{"compound": "a-In-Zn-O (cation ratio In:Zn = 1:3)", "system": "O atom (bonded to 1 In and 3 Zn; 3.75 Å from the defect) at interstitial H (charge +1; as a hydroxyl; nearest metals Zn at 2.3 Å, In at 2.7 Å, Zn at 2.7 Å, Zn at 2.8 Å and In at 2.8 Å)", "method": "LAK on r2SCAN geometries", "remark": "such values missed their lab check; a learned potential made the glass", "oxygen-17 quadrupolar coupling C_Q [MHz]": 1.96}
{"compound": "EtOH adsorbed on fluorinated β-Ga2O3(010), with 2.9 terminal F and 8.7 bridging F per nm²", "system": "coverage 0.73 per nm², intact", "method": "r2SCAN+rVV10", "remark": "the surface is metastable, as it has a lower form", "deformation energy of the surface [eV]": 0.48, "ΔE_def of the adsorbate [eV]": 0.09, "interaction term of the adsorption energy, with adsorbate and surface in their deformed geometries [eV]": -2.52, "nonlocal correlation contribution to the adsorption energy (dispersion) [eV]": -0.26}
{"compound": "the gas-phase dissociative ionization e⁻ + InMe(dmp) → InMe + dmp⁺ (rearranged) + 2 e⁻", "system": "dmp: 3-dimethylaminopropyl", "method": "B2GP-PLYP-D3(BJ)//ωB97X-D3(BJ)", "remark": "not checked against measurements", "thermodynamic energy threshold E_thr at 0 K [eV]": 6.42}
{"compound": "reaction Ru(chd)(CO)3* + O* → Ru(chd)(CO)2* + CO2* on Ru(0001) precovered with 7.5 O per nm²", "system": "1.59 nm² cell, chd: 1,3-cyclohexadiene", "method": "harmonic transition-state theory on RPBE//rev-vdW-DF2", "remark": "the barrier may be too low, as DFT didn't follow the whole path; DFT didn't follow the whole path; may be too fast, as any rise to the separated fragments isn't counted", "lg(kf/s⁻¹) at 200 °C, site-normalised, unit coverages": -9.0, "lg(kf/s⁻¹) at 300 °C, site-normalised, unit coverages": -5.1, "lg(kf/s⁻¹) at 400 °C, site-normalised, unit coverages": -2.3}
{"compound": "cubic BN", "system": "N vacancy, charge 0, spin 1/2, about D2d symmetry, nucleus: N with 4 B at 1.56 Å, 2.9 Å from the atom with the most spin, mean of 2 alike", "method": "r2SCAN on HSE06 geometries", "remark": "in a test radical the isotropic part was over 25% off the all-electron value", "¹⁴N Fermi contact hyperfine constant [MHz]": 0.13, "nitrogen-14 anisotropic hyperfine parameter (A∥ − a)/2 [MHz]": 0.15}
{"compound": "a-SiC:H with 42 at.% H (modeled as Si40C44H60)", "system": "reaction Si-H + H2O → Si-OH + H2 of one molecule with one Si-H bond, for one representative 1.48 Å bond, attacked Si with Si–H 1.48 Å and Si–C 1.87, 1.89 and 1.90 Å, leaving H bonded to 1 Si", "method": "r2SCAN on r2SCAN+rVV10 geometries", "remark": "the same calculation in r2SCAN+rVV10 missed its lab check on reaction energies; the glass is a bond-switching model", "ΔE_rxn (vs. free molecule + empty glass, by-product removed to the gas phase, negative = favourable) [eV]": -0.64}
{"compound": "monoclinic ZrO2(-111) hydroxylated to 4.5 bridged OH groups/nm²", "system": "N atom (in C4H13N2OZr; bonded to 2 C and Zr) of the adsorbed product of the step O-Zr(NMe2)3* + H2O → O-Zr(NMe2)2(OH)* + HNMe2 (earlier: Zr(NMe2)4 binds at O-H and loses NMe2 as HNMe2), surface concentration Γ = 0.75 nm⁻²", "method": "r2SCAN ΔSCF on r2SCAN+rVV10 geometries", "remark": "its lab check passed, but had no case like this; the product may have lower forms", "EB(N 1s) (adsorbate-free surface E_vac = 0, calibrated to one experimental line) [eV]": 402.37}
{"compound": "amorphous InGaZnO4 surface with OH at an areal density of 6.9 nm⁻²", "system": "C atom (in a molecule with no bond to the surface; bonded to 3 H and Si; one of 3 alike) of intact adsorbed SiMe3(NMe2), surface concentration Γ = 0.86 nm⁻²", "method": "PBEsol ΔSCF on r2SCAN+rVV10 geometries", "remark": "its lab check passed, but had no case like this; one small patch, and a learned potential made the glass; the surface is metastable, as it has a lower form", "EB(C 1s) (adsorbate-free surface E_vac = 0, calibrated to one experimental line) [eV]": 288.46}